r2SCAN+rVV10 gives the reaction Al(CH3)3(g) → Al(CH3)2* + CH3* (dissociative adsorption; Al(CH3)2 goes to the N atom and CH3 to the Ga atom) at two top atoms that surface each other across a trough (bare Ga and bare N) on clean (10-10) face of GaN (in-plane supercell area 1.32 nm²) a Al-N distance at the transition state (a bond that the reaction forms) of 1.97 Å, a C-Ga distance at the transition state (a bond that the reaction forms) of 2.30 Å, a Al-C distance at the transition state (a bond that the reaction breaks) of 2.10 Å and a lower bound on the transition state's imaginary frequency of 266 cm-1.

r2SCAN+rVV10 gives the reaction O-AlEt2* + NH3 → O-AlEt(NH2)* + C2H6 (co-reactant's ligand exchange; following O-H* + AlEt3 → O-AlEt2* + C2H6; the grafted Al is bonded to one O and one OH of the surface) on α-cristobalite SiO$_2$(101) with 4.9 single Si-OH groups per nm² (in-plane supercell area 1.63 nm²) a Al-N distance at the transition state (a bond that the reaction forms) of 1.96 Å, a H-O distance at the transition state (a bond that the reaction forms) of 1.80 Å, a H-C distance at the transition state (a bond that the reaction forms) of 1.36 Å, a N-H distance at the transition state (a bond that the reaction breaks) of 1.04 Å, a O-H distance at the transition state (a bond that the reaction breaks) of 1.28 Å and a Al-C distance at the transition state (a bond that the reaction breaks) of 2.09 Å.